{"compound": "interstitial H near the interface of Si3N4 on GaN(1-100)", "system": "0.8 Å into the amorphous Si3N4 from interface 2, bonded to 1 N at charge +1, bonded to 1 Ga + 1 Si at charge -1", "method": "HSE06", "remark": "one site in one model; a metastable level; this method missed its lab check; includes rebonding", "vertical level above valence band of GaN (charge 0 to -1) [eV]": 3.47, "relaxation energy after the vertical transition (charge 0 to -1) [eV]": 1.77, "mass-weighted displacement ΔQ between the charge states (0/-1) [amu^½ Å]": 8.5}
{"compound": "α-cristobalite SiO2(101) with 4.9 single silanols per nm²", "system": "band of the bend of OH bonded to Hf and Si (one mode per cell) at the reacting site after the step O-HfBr3* + H → O-HfBr2* + HBr (earlier: HfBr4 binds at O-H and loses Br as HBr), 1.6 nm² cell", "method": "rev-vdW-DF2", "remark": "such values missed their lab check in r2SCAN+rVV10; the product may have lower forms", "harmonic wavenumber [cm-1]": 1086}
{"compound": "zinc blende AlN with In on 16.7% of the cation sites and Gd on 16.7% of the cation sites", "system": "stress-free, one quasi-random Al32In8Gd8N48 cell", "method": "HSE06 on r²SCAN+rVV10 geometries", "remark": "not checked against measurements; 4f levels left out", "highest filled level relative to the wurtzite phase's (aligned at the anions) [eV]": -0.11, "lowest empty level relative to the wurtzite phase's (aligned at the anions) [eV]": -0.12}
{"compound": "α-GeTe", "space_group": "R3m", "system": "Al_i", "method": "HSE06", "remark": "a charge may not be stable; a lower state may be missing; this method missed its lab check", "highest stable charge [e]": 3}
{"compound": "hafnium oxide (HfO2)", "space_group": "Pca21", "system": "(Ta_Hf + Y_Hf) complex, most stable geometry for each charge state", "method": "HSE06", "remark": "not checked against measurements", "relaxation volume (charge 0) [Å³]": 3.6, "slope of the formation energy with tensile biaxial strain in the (001) plane (charge 0) [meV/%]": -68, "slope of the formation energy with tensile strain under uniaxial stress along [100] (charge 0) [meV/%]": -24}
{"compound": "the reaction MoBr* → Mo* + Br* on Si-terminated tetragonal MoSi2(112) precovered with 12.1 O per nm²", "system": "1.24 nm² cell", "method": "harmonic transition-state theory on rev-vdW-DF2", "remark": "this method missed its lab check on clean surfaces' barriers; the surface itself rearranges; the layer rearranges into a higher form than its reference, and a lower one may exist; an adsorbed atom has sunk below the surface; the layer has a lower arrangement that the search missed; may include a further rebuilding of the surface", "log10 of the backward rate constant in s⁻¹ (300 °C, per site at unit coverages)": 6.4}
{"compound": "elementary step SiH2CH2CHCH2* → CH2CHCH2* + SiH2* over (Ni,Si)-terminated NiSi(010) indexed with b < a < c", "method": "optB88-vdW//rev-vdW-DF2", "remark": "the same calculation in rev-vdW-DF2 missed its lab check", "activation barrier from the adsorbed reactant [eV]": 0.99}
{"compound": "zinc oxide (ZnO)", "system": "(In_Zn + Vac_Zn) complex, net magnetization 1 μB (q = 0), 0 μB (q = -1)", "method": "DD-r²SCAN", "remark": "such values missed their lab check", "vertical emission energy if radiative (electron capture at charge 0) [eV]": 1.05, "vertical photoionization energy (electron release from charge -1) [eV]": 2.78, "vertical emission energy if radiative (hole capture at charge -1) [eV]": 0.57, "vertical photoionization energy (hole release from charge 0) [eV]": 2.30}
{"compound": "amorphous In-Ga-Zn oxide (In:Ga:Zn = 5:1:6)", "system": "O atom (bonded to 4 In; 2.88 Å from the defect) at interstitial H (charge +1; as a hydroxyl; nearest metals Ga at 2.6 Å, In at 2.7 Å, In at 2.8 Å, In at 2.9 Å and Zn at 3.3 Å)", "method": "r2SCAN", "remark": "such values missed their lab check; a learned potential made the glass", "quadrupole coupling C_Q of ¹⁷O [MHz]": 2.19, "field-gradient asymmetry η": 0.79}
{"compound": "Re", "space_group": "P63/mmc", "system": "free-standing 0.45 nm diameter [2-1-10] nanowire, 3 atoms per repeat, 300 K, current along the wire", "method": "PBEsol on rescaled r²SCAN geometries", "remark": "not checked against measurements; functionals differ widely on its moments", "ballistic conductance (Fermi level shifted by -0.2 eV) [G₀]": 4.11, "ballistic conductance (Fermi level shifted by -0.1 eV) [G₀]": 4.11, "ballistic conductance (Fermi level shifted by +0.1 eV) [G₀]": 4.00, "ballistic conductance (Fermi level shifted by +0.2 eV) [G₀]": 3.95}
{"compound": "RuOF4* → RuOF3* + F* on Ru(0001) precovered with 9.8 O/nm²", "system": "slab cell with a surface area of 1.02 nm²", "method": "harmonic transition-state theory on r²SCAN+rVV10//rev-vdW-DF2", "remark": "the same calculation in rev-vdW-DF2 missed its lab check on clean surfaces' barriers; the layer rearranges into a higher form than its reference, and a lower one may exist; the barrier may be too high, as the path starts above the reactants' lowest state; the path may rise further; only an estimate, as no saddle converged; may be too fast, as any rise to the separated fragments isn't counted", "log10 of the forward rate constant in s⁻¹ (200 °C)": 7.1, "log10 of the forward rate constant in s⁻¹ (300 °C)": 8.1, "log10 of the forward rate constant in s⁻¹ (400 °C)": 8.8}
{"compound": "reaction MoO2(acac)2* → MoO2(CH3C(O)CC(CH3)O)(acac)* + H* on Mo(110) precovered with 1.1 acac per nm²", "system": "1.75 nm² cell, acac: acetylacetonate", "method": "harmonic transition-state theory on optB88-vdW//rev-vdW-DF2", "remark": "the same calculation in rev-vdW-DF2 missed its lab check on clean surfaces' barriers; the barrier may be far too high, as the path may not begin at the reactant's lowest pose; the search may have missed a lower arrangement of the layer; may be too fast, as any rise to the separated fragments isn't counted", "log10 of the reaction probability per collision from the gas (300 °C, if the layer doesn't block it)": 0.0}
{"compound": "gaseous BH2(NH3)", "system": "name: amminedihydridoboron", "method": "binary-encounter-Bethe (BEB) theory on G0W0 levels//ωB97X-D3(BJ)", "remark": "not checked against measurements", "total electron-impact ionization cross section at 50 eV [Å²]": 6.94, "total electron-impact ionization cross section at 70 eV [Å²]": 7.02, "total electron-impact ionization cross section at 100 eV [Å²]": 6.59, "total electron-impact ionization cross section at 200 eV [Å²]": 5.00, "total electron-impact ionization cross section at 500 eV [Å²]": 2.85, "total electron-impact ionization cross section at 1000 eV [Å²]": 1.71}
{"compound": "GaN(10-10) with every surface Ga capped by one NH2 and every surface N by one H", "system": "reaction N-H* + Ti(NMe2)4 → N-Ti(NMe2)3* + HNMe2 (first ligand exchange), A_cell = 0.99 nm²", "method": "r²SCAN+rVV10", "remark": "this method missed its lab check on barriers", "activation barrier (from the adsorbed state) [eV]": 0.79, "transition-state energy (relative to the separated reactants) [eV]": -0.12, "reverse barrier (from the adsorbed products) [eV]": 0.27}
{"compound": "α-Al2O3", "system": "(Ca_Al + Cu_i) complex, charge +2, spin 1, about C1 symmetry, nucleus: Cu with 6 O at 1.87 to 1.92 Å and 1 Al at 2.27 Å, part of the defect and with the most spin", "method": "HSE06", "remark": "transition-metal guests' couplings missed their lab check; the orbital term is left out, and may be large", "axial ⁶³Cu hyperfine coupling b (A∥ = a + 2b) [MHz]": -9.16}
{"compound": "Al2O3/4H-SiC(0001) interface", "system": "Si atom (bonded to 4 C at 1.87 to 1.94 Å; 3.0 Å from the defect's centre; 3.4 Å into the 4H-SiC from the interface at the Si face (0001) of 4H-SiC) at interstitial H (charge +1; 4.6 Å into the 4H-SiC from the interface at the Si face (0001) of 4H-SiC) in a stack", "method": "HSE06", "remark": "one small model of the interface", "intrinsic-atomic-orbital (IAO) charge of Si (ground state) [e]": 1.09}
{"compound": "transition state for the oxidative addition reaction RhH(CO)3 + Si2H6 → RhH(SiH3)2(CO)3 in the gas phase", "system": "S = 0 pathway", "method": "ωB97X-D3(BJ)", "magnitude of the imaginary frequency [cm-1]": 183, "total Hirshfeld charge on the first reactant's atoms [e]": 0.09}
{"compound": "interface model of monoclinic HfO2(001) on a-SiO2", "system": "O atom (bonded to 1 Si at 1.58 Å and 1 Hf at 2.01 Å with an angle of 117°; 3.4 Å from the defect's centre; 0.3 Å into the amorphous SiO2 from the interface) at an O vacancy with 2 Al in place of 2 Hf beside it (charge +2; 1.2 Å into the monoclinic HfO2 from the interface) in a stack", "method": "PBEsol ΔSCF on HSE06 geometries", "remark": "atoms' shifts narrowly missed their lab check; one small model of the interface; atoms move off their sites; includes this model's interface dipole", "core-level O 1s binding-energy shift (relative to the mean line inside the monoclinic HfO2 without the defect) [eV]": 0.53, "initial-state part of the O 1s shift (relative to the mean line inside the monoclinic HfO2 without the defect) [eV]": -0.32, "final-state (screening) part of the O 1s shift (relative to the mean line inside the monoclinic HfO2 without the defect) [eV]": 0.85}
{"compound": "wz-GaN:Zn,Zr with 8.33% Zn and 8.33% Zr as percentages of all cation sites", "system": "(0001) film, -2% biaxial strain, Ga40Zn4Zr4N48 SQS cell, homogeneous polarization switching via the h-BN-like structure", "method": "r²SCAN+rVV10", "remark": "not checked against measurements", "switching barrier [meV per formula unit]": 551.2, "energy of the reversed state relative to the start, with the dopants left in place [meV per formula unit]": 2.4, "spontaneous polarization (half the charge switched along c) [μC/cm²]": 136.2}
{"compound": "ZrSiO4", "space_group": "I41/amd", "system": "(P_Si + H_i) complex, Cs geometry, charge q = 0", "method": "PBEsol at r²SCAN's lattice", "bond length P-H (at the defect) [Å]": 1.413}
{"compound": "lutetium aluminum silicide (LuAlSi)", "space_group": "Cmcm", "system": "(111)-oriented single crystal, current in the (111) plane at 90° to [1-10], completely diffuse boundary scattering at the surfaces", "method": "r²SCAN + a Boltzmann size-effect model", "remark": "not checked against measurements; its bulk resistivity comes from a calculation that missed its lab check", "thin-film resistivity at 295 K (5 nm thick) [μΩ cm]": 28.3, "thin-film resistivity at 295 K (10 nm thick) [μΩ cm]": 21.6, "thin-film resistivity at 295 K (20 nm thick) [μΩ cm]": 17.6}
{"compound": "Mg at the Σ5 (310)[001] symmetric tilt grain boundary in fcc Rh", "system": "one solute atom per 0.91 nm²", "method": "PBEsol", "remark": "only its sign in r2SCAN was checked against measurements", "Rice-Wang change in the work of separation per solute atom (negative if embrittling) (solute left where the cleavage finds it) [eV]": -0.27}
{"compound": "C", "space_group": "Fd-3m", "system": "Li_C, net magnetization 2 μB (q = +1), 3 μB (q = 0)", "method": "DD-r²SCAN", "remark": "the spin is unsure", "transition level above valence band (+1/0) [eV]": 1.12, "transition level below conduction band (+1/0) [eV]": 4.47}
{"compound": "c-BN", "system": "interstitial Ge (Ge_i) diffusion, path: the lowest for long-range travel, charge +2", "method": "PBEsol", "remark": "a rival form or path lies close; not checked against measurements", "lowest principal value of the saddle's elastic dipole less the ground state's orientation average (positive if it expands the crystal) [eV]": -28.4, "middle principal value of the saddle's elastic dipole less the ground state's orientation average (positive if it expands the crystal) [eV]": -3.9, "highest principal value of the saddle's elastic dipole less the ground state's orientation average (positive if it expands the crystal) [eV]": 34.0}
{"compound": "amorphous In-Ga oxide (In:Ga = 3:1)", "system": "In atom (bonded to 6 O at 2.03 to 2.33 Å), defect-free, quenched sample 8", "method": "LAK on r²SCAN geometries", "remark": "such values missed their lab check, which had only other elements; a learned potential made the glass", "quadrupole coupling C_Q of ¹¹⁵In [MHz]": 182}
{"compound": "tetragonal (P42/nmc) ZrO2:Lu with Lu at a cation-site fraction of 6.25% and compensating V_O at an O-site fraction of 1.56%", "system": "epitaxially strained to the (001) plane of the polar phase at -2% biaxial strain, in its own lowest-energy orientation, single Zr30Lu2O63 SQS", "method": "HSE06 on r²SCAN+rVV10 geometries", "remark": "the same calculation in r2SCAN+rVV10 missed its lab check", "energy relative to the polar Pca21 film [meV per formula unit]": -3.8}
{"compound": "In-on-Hf substitutional defect near the amorphous HfO2/amorphous InGa3Zn2O8 heterointerface", "system": "5.7 Å from interface 2 into the amorphous HfO2 layer, 7 O neighbours, Fermi level at the valence-band maximum of amorphous InGa3Zn2O8, elemental references tetragonal In and hcp Hf", "method": "HISS", "remark": "one site in one model; a hybrid's energy for a metal is a doubtful reference; not checked against measurements", "formation energy (charge 0) [eV]": 8.54}
{"compound": "gas-phase abstraction Sc(Me-amd)3 + H → Sc(CH3NC(CH3)NCH2)(Me-amd)2 + H2", "system": "Me-amd: N,N'-dimethylacetamidinate", "method": "transition-state theory with Eckart tunneling on r²SCAN-D4//ωB97X-D3(BJ)", "remark": "not checked against measurements", "log10 of the rate constant in cm³ molecule⁻¹ s⁻¹ (100 °C, high-pressure limit)": -8.7, "log10 of the rate constant in cm³ molecule⁻¹ s⁻¹ (200 °C, high-pressure limit)": -8.8, "log10 of the rate constant in cm³ molecule⁻¹ s⁻¹ (300 °C, high-pressure limit)": -8.9, "log10 of the rate constant in cm³ molecule⁻¹ s⁻¹ (400 °C, high-pressure limit)": -9.0}
{"compound": "polar o-HfO2 co-doped on the cation sublattice with Al (6.25%) and Ta (6.25%)", "system": "(001) film, 0% biaxial strain, Hf28Al2Ta2O64 SQS cell, homogeneous polarization switching with polar and spacer layers interchanged", "method": "PBEsol", "remark": "not checked against measurements", "switching barrier [meV per formula unit]": 41.3, "energy of the reversed state relative to the start, with the dopants left in place [meV per formula unit]": 8.6, "spontaneous polarization (half the charge switched along c) [μC/cm²]": 49.5}
{"compound": "atomic F on the Pd(111) surface", "system": "1.7 F atoms/nm², most stable site", "method": "rev-vdW-DF2", "remark": "this method missed its lab check on pure metals", "adsorption energy (F taken from gaseous HF minus ½ H2, negative if exothermic) [eV]": 0.44}
{"compound": "aqueous cleavage of the Si-O bond of SiF-O at a corner of the prism Si6O9, on the edge between its two triangles, whose other corners bear H (a cluster model of SiO2) by HF2⁻", "system": "3 added explicit waters, c(etchant) = 1 mol/L, along the associative path", "method": "LC-ωPBE-D3(BJ)/SMD//B3LYP-D4", "remark": "this method missed its lab check; in ωB97M-V/SMD it lies below a neighboring minimum, so is no barrier from that side", "Gibbs energy of the third transition state relative to the separated reactants (H transfer, 25 °C) [kJ/mol]": 14.9}
{"compound": "loss of H⁺ and H2O from [Sn(NH2OH)(H2O)4]²⁺ to give [Sn(NH2OH)(OH)(H2O)2]⁺ in aqueous solution", "system": "ligand, in any protonation state: hydroxylamine", "method": "PBE0-D3(BJ)/SMD//B3LYP-D4 with 12 explicit outer waters", "remark": "the same calculation in ωB97M-V/SMD missed its lab check; the method's mean absolute error on like measurements is 2.2 log units", "pKa at 25 °C": -0.1}